Computed values

When TlNO3 (space group R3m) is calculated with PBEsol (remark: without LO-TO splitting), the maximum zone-center phonon frequency (no LO-TO splitting) is 1324 cm^-1.